Calculated properties

hydrogenated amorphous SiC with 42 atomic percent hydrogen (simulated as Si<sub>40</sub>C<sub>44</sub>H<sub>60</sub>), reaction Si-C + H2O → Si-OH + H-C of one molecule with one Si-C bond, at one 1.86 Å bond picked as typical, with the attacked Si bonded to 1 H and 3 C, and the leaving C to 4 Si at angles of 95°, 104° and 109° to the bond
functional: transition-state theory on r²SCAN+rVV10
remark: not checked against measurements; the glass is a bond-switching model; may be several orders of magnitude too high; no tunnelling or back reaction
log10 of the rate constant in s⁻¹ (once the molecule is beside the bond, 25 °C): -30.8
log10 of the rate per bond in s⁻¹ (in equilibrium with the gas at 1 bar, 25 °C): -34.2

gas-phase reaction Al(N(CH3)2)2(iPr-amd) → Al(CH3CH(CH2)NC(CH3)NCH(CH3)CH3)(N(CH3)2) + HN(CH3)2, iPr-amd: N,N'-diisopropylacetamidinate
functional: transition-state theory on ωB97M-V//PBE0-D3(BJ) with Lindemann falloff
remark: this method missed its lab check on main-group rates
log10 of the rate constant in s⁻¹ (300 °C, in 100 Pa of N2): -7.2

N diffusing outward at the Ru(10-10) surface, 1.4 N atoms/nm², from its most stable site 2.15 to 4.3 Å deep to that up to 2.15 Å deep
functional: rev-vdW-DF2 + harmonic transition-state theory
log10 of the rate constant in s⁻¹ (200 °C): -0.8
log10 of the rate constant in s⁻¹ (300 °C): 1.5
log10 of the rate constant in s⁻¹ (400 °C): 3.2

outward diffusion of H at the Si-terminated CoSi2(111) surface, the most weakly bound atom of an adsorbed layer of 10.1 H atoms/nm² (5 per cell), with the others left on the surface, from its most stable site 2.58 to 5.16 Å deep to that up to 2.58 Å deep, no tunneling
functional: RPBE + harmonic transition-state theory on rescaled rev-vdW-DF2 geometries and vibrations
remark: not checked against measurements; the thin clean slab is slightly more stable with its upper planes slid
log10 of the rate constant in s⁻¹ (200 °C): 10.4
log10 of the rate constant in s⁻¹ (300 °C): 10.9
log10 of the rate constant in s⁻¹ (400 °C): 11.2

HfSiO<sub>4</sub> with an amorphous structure, reaction Hf-O + HCl → Hf-Cl + H-O of one molecule with one Hf-O bond, at one 1.99 Å bond picked for a low transition state, with the attacked Hf bonded to 5 O, and the leaving O to 1 Si and 1 Hf at an angle of 109° to the bond
functional: transition-state theory on r²SCAN+rVV10
remark: not checked against measurements; a learned potential made the glass; the search is unsure in glasses with a metal; the attacked bond doesn't fully break; no tunnelling or back reaction
log10 of the rate constant in s⁻¹ (once the molecule is beside the bond, 400 °C): 11.2
log10 of the rate per bond in s⁻¹ (in equilibrium with the gas at 1 bar, 400 °C): 7.7
log10 of the rate constant in s⁻¹ (once the molecule is beside the bond, 900 °C): 11.7
log10 of the rate per bond in s⁻¹ (in equilibrium with the gas at 1 bar, 900 °C): 6.8

outward diffusion of C at the Al/Sc-terminated Al3Sc(111) surface, 1.1 C atoms/nm², from its most stable site 2.15 to 4.3 Å deep to that up to 2.15 Å deep
functional: RPBE + harmonic transition-state theory on rescaled rev-vdW-DF2 geometries and vibrations
remark: not checked against measurements; run without spin, though it may be magnetic
log10 of the rate constant in s⁻¹ (200 °C): -4.2
log10 of the rate constant in s⁻¹ (300 °C): -1.2
log10 of the rate constant in s⁻¹ (400 °C): 0.9

N diffusing outward at the Rh(111) surface, the most weakly bound atom of an adsorbed layer of 10.6 N atoms/nm² (6 per cell), with the others left on the surface, from its most stable site up to 2.15 Å deep to that on the surface
functional: RPBE + harmonic transition-state theory on rescaled rev-vdW-DF2 geometries and vibrations
remark: not checked against measurements; the saddle leads to a state with a displaced host atom
log10 of the rate constant in s⁻¹ (200 °C): 1.4
log10 of the rate constant in s⁻¹ (300 °C): 3.4
log10 of the rate constant in s⁻¹ (400 °C): 4.9

outward diffusion of O at the Si-terminated Mo3Si(110) surface, 1.5 O atoms/nm², from its most stable site up to 2.15 Å deep to that on the surface
functional: rev-vdW-DF2 + harmonic transition-state theory
remark: not checked against measurements
log10 of the rate constant in s⁻¹ (200 °C): 12.5
log10 of the rate constant in s⁻¹ (300 °C): 12.6
log10 of the rate constant in s⁻¹ (400 °C): 12.7

gas-phase reaction AlH(CH3)2 → AlH(CH2) + CH4
functional: transition-state theory on CCSD(T)//PBE0-D3(BJ) with Lindemann falloff
remark: the same calculation in ωB97M-V missed its lab check on main-group rates
log10 of the rate constant in s⁻¹ (300 °C, in 100 Pa of N2): -16.7

Sc<sub>2</sub>O<sub>3</sub> with an amorphous structure, reaction Sc-O + H2O → Sc-OH + H-O of one molecule with one Sc-O bond, at one 2.02 Å bond picked for a low transition state, with the attacked Sc bonded to 6 O, and the leaving O to 3 Sc at angles of 98° and 123° to the bond
functional: transition-state theory on r²SCAN+rVV10
remark: not checked against measurements; a learned potential made the glass; other bonds change too; the search is unsure in glasses with a metal; the attacked bond doesn't fully break; no tunnelling or back reaction
log10 of the rate constant in s⁻¹ (once the molecule is beside the bond, 400 °C): 12.7
log10 of the rate per bond in s⁻¹ (in equilibrium with the gas at 1 bar, 400 °C): 5.4
log10 of the rate constant in s⁻¹ (once the molecule is beside the bond, 900 °C): 12.8
log10 of the rate per bond in s⁻¹ (in equilibrium with the gas at 1 bar, 900 °C): 5.0

the gas-phase reaction Ta(CH3O)5 → Ta(CH3O)3(HCHO) + CH3OH
functional: transition-state theory on r²SCAN-D4//PBE0-D3(BJ) with Lindemann falloff
remark: the same calculation in ωB97M-V missed its lab check on main-group rates; the saddle lies below the separated products
log10 of the rate constant in s⁻¹ (300 °C, in 100 Pa of N2): -4.2

gas-phase reaction SiH3OCH3 → SiHOCH3 + H2
functional: transition-state theory on r²SCAN-D4//PBE0-D3(BJ) with Lindemann falloff
remark: the same calculation in ωB97M-V missed its lab check on main-group rates
log10 of the rate constant in s⁻¹ (300 °C, in 100 Pa of N2): -9.2

C outdiffusion at Mo(321) (stepped surface), 1.8 C atoms/nm², from its most stable site 2.15 to 4.3 Å deep to that up to 2.15 Å deep
functional: r²SCAN+rVV10 + harmonic transition-state theory on rescaled rev-vdW-DF2 geometries and vibrations
log10 of the rate constant in s⁻¹ (200 °C): -3.0
log10 of the rate constant in s⁻¹ (300 °C): -0.2
log10 of the rate constant in s⁻¹ (400 °C): 1.8

Si<sub>27</sub>C<sub>18</sub>O<sub>45</sub>H<sub>54</sub> model of porous organosilicate glass (SiCOH) with two methyls for every three silicon atoms, reaction Si-CH3 + HCl → Si-Cl + CH4 of one molecule with one Si-CH3 bond, at one 1.84 Å bond picked as typical, with the attacked Si bonded to 3 O and 1 C, and the leaving C to 3 H and 1 Si at angles of 111°, 111° and 112° to the bond
functional: transition-state theory on r²SCAN+rVV10
remark: not checked against measurements; the glass is a bond-switching model; may be several orders of magnitude too high; no tunnelling or back reaction
log10 of the rate constant in s⁻¹ (once the molecule is beside the bond, 25 °C): -21.3
log10 of the rate per bond in s⁻¹ (in equilibrium with the gas at 1 bar, 25 °C): -23.4

Na<sub>2</sub>Si<sub>2</sub>O<sub>5</sub> with an amorphous structure, reaction Na-O + H2O → Na-OH + H-O of one molecule with one Na-O bond, at one 2.2 Å bond picked for a low transition state and for a low product, with the attacked Na bonded to 3 O, and the leaving O to 1 Si and 2 Na at angles of 87° and 145° to the bond
functional: transition-state theory on r²SCAN+rVV10
remark: not checked against measurements; a learned potential made the glass; other bonds change too; may be several orders of magnitude too high; the search is unsure in glasses with a metal; rough, as the saddle's unstable mode wasn't resolved; the product is barely a minimum; no tunnelling or back reaction
log10 of the rate constant in s⁻¹ (once the molecule is beside the bond, 25 °C): 8.2
log10 of the rate per bond in s⁻¹ (in equilibrium with the gas at 1 bar, 25 °C): 8.2

silicon-rich hydrogenated amorphous silicon nitride (SiN:H) with 13% H (modelled as Si52N56H16), reaction Si-N + H2O → Si-OH + H-N of one molecule with one Si-N bond, at one 1.73 Å bond picked as typical, with the attacked Si bonded to 1 H, 2 N and 1 Si, and the leaving N to 3 Si at angles of 108° and 127° to the bond
functional: transition-state theory on r²SCAN+rVV10
remark: not checked against measurements; the glass is a bond-switching model; other bonds change too; may be several orders of magnitude too high; includes the molecule's move from another atom, where it may react more easily; the attacked bond doesn't fully break; no tunnelling or back reaction
log10 of the rate constant in s⁻¹ (once the molecule is beside the bond, 25 °C): -17.8